First-principles data

crystal; system; theory; remark; minimum Mo–C distance between central atom and ligand [Å]; longest center-to-ligand Mo–C distance [Å]; ∠C–Mo–C [°]; smallest C-Mo-C4H6 angle [degrees]; largest C-Mo-C4H6 angle [degrees]
gaseous Mo(C4H6)(CO)2⁺; doublet, cation of: (butadiene)dicarbonylmolybdenum; ωB97X-D3(BJ); a ground state's spin is unsure; 1.981; 2.274; 93; 97; 130